With AMSET without the carriers' screening of phonons (r2SCAN's bands fitted to HSE06's, with spin-orbit coupling), we obtain for Cd4BeSe5 (space group #82) a p-type carrier mobility at 600 K computed with AMSET of 11 cm²/Vs, a maximum p-type power factor at 600 K from AMSET of 8.7 μW/(cm K²), an AMSET-predicted Seebeck coefficient α at nh = 10¹⁹ cm⁻³ and T = 600 K of 417 μV K⁻¹, a maximum p-type thermoelectric figure of merit at 600 K (assumed κL) of 0.39, a hole mobility μh at 600 K along the second-highest-mobility axis (AMSET) of 11 cm²/Vs and a polar optical phonon scattering rate of holes in the pure crystal at 600 K of 182.4 per ps.
With r²SCAN, we obtain for SrCu5P3 (space group #63) a √⟨v_F²⟩ of 4.44 10⁵ m/s, an a-axis plasma energy ħω_p of 4.32 eV, a b-axis plasma frequency of 3.42 eV and an unscreened plasma frequency along c of 2.21 eV.
Calculations on In4Te3 (space group #58) with Boltzmann equation in r2SCAN+rVV10 yield a coherence fraction κC/(κP + κC) at room temperature from r2SCAN BTE calculations of 17.31 %, a κL anisotropy (max/min) at room temperature from the r²SCAN phonon BTE of 1.84, a lowest principal lattice thermal conductivity at room temperature from the phonon Boltzmann equation with r2SCAN force constants of 0.49 W m-1 K-1, a r2SCAN BTE mode-averaged phonon linewidth normalized by frequency at room temperature of 3.64 % and an orientation-averaged phonon thermal conductivity at room temperature from r²SCAN Boltzmann transport calculations of 0.67 W m-1 K-1.
With r²SCAN, we obtain for the (111) surface of Ca2ScRuO6 (space group P21/c) an E_surf of 1.43 J m-2.
Calculations on a (20-21) slab of Fe6SiB2 (space group #189) with r²SCAN yield an E_surf of 2.15 J m-2.
Calculations on a (101) slab of Ba4SnSb (space group #107) with r²SCAN yield an E_surf of 0.40 J m-2.
Calculations on ScTiN2 (space group R-3m) with r²SCAN yield a √⟨v_F²⟩ of 6.23 10⁵ m/s, an a-axis plasma energy ħω_p of 5.74 eV, a b-axis plasma frequency of 5.74 eV and an unscreened plasma frequency along c of 5.59 eV.
Calculations on CuGaSiSe4 (space group #82) with HSE yield a calculated smallest direct band-gap energy Eg,dir of 2.64 eV.
Calculations on Rb2MgTe2 (space group Ibam) with r2SCAN+rVV10 yield a volumetric mass density of 3.71 g cm⁻³, an energy relative to the most stable decomposition products of -32 meV/atom and a cohesive energy (E_coh) of 2.93 eV per atom.
With HSE06, with r2SCAN's spin-orbit correction, we obtain for KSbP2Se6 (space group #4) (wavelength: 355, thickness: 2000, diameter: 80, bias: 5, gap: HSE06, bands: semilocal) a calculated energy gap of the photodiode's absorbing layer of 2.36 eV.
Calculations on tellurantimony (Sb2Te3) with r²SCAN yield a bulk modulus of 22 GPa. In experiments on it, the bulk modulus is 44.8 GPa (single crystal).
With r²SCAN, we obtain for Bi2FeO6 (space group #15) a net magnetization of 0.00 μB per atom.
With time-dependent r2SCAN, we obtain for W2AlB2 (space group #65) an energy of the dominant peak in the electron energy-loss spectrum from time-dependent DFT of 24.0 eV.
Calculations on HgGaSbTe (space group #160) with HSE yield a calculated smallest direct band-gap energy Eg,dir of 0.23 eV and a calculated E_gap with SO coupling of 0.00 eV.
Calculations on Tl3VSe4 (space group #217) with DD-r2SCANH with spin-orbit coupling yield a lowest direct band-to-band transition energy minus band gap in DD-r2SCANH of 0.00 eV.
With r²SCAN, we obtain for YFe5Ga7 (space group #44) a volumetric mass density of 7.48 g cm⁻³, an energy relative to the most stable decomposition products of 0 meV/atom, a cohesive energy (E_coh) of 3.91 eV per atom and a D(EF) of 0.42 per eV per atom.